a-GaZnO (Ga:Zn = 1:2), O atom (bonded to 3 Ga; 2.98 Å from the defect) at an O vacancy (charge +2; the missing O was bonded to 1 Ga and 3 Zn; nearest metals Zn at 2.3 Å, Zn at 2.4 Å, Zn at 2.7 Å, Ga at 3.0 Å and Ga at 3.5 Å) by LAK on r2SCAN geometries (remark: such values missed their lab check; a learned potential made the glass) -> ¹⁷O quadrupole coupling constant (C_Q) 4.72 MHz
ZrN(100) from a bare start, with 4.8 N per nm² substituted, each by 2 O, reaction N(surface) + 2 H2O(g) → 2 O(surface) + NH3(g) + 1/2 H2(g), lateral cell area of 0.84 nm² by RPBE//r2SCAN+rVV10 (remark: not checked against measurements; a rebuilt layer, which a real surface needn't reach) -> mean energy of reaction for building up this coverage from zero -1.99 eV, ΔEr averaged over the coverage interval starting at 2.4 nm⁻² and ending at this coverage -2.39 eV